Simulation summary

Formula & Space group & System & Theory & Remark & Spin polarisation near the Fermi level [%] \\
\hline
NaLiMn2S4 & Pmm2 & -0.5% biaxial strain in the (001) plane & DFT-PBE & not the ground state; doubtful & 56.67 \\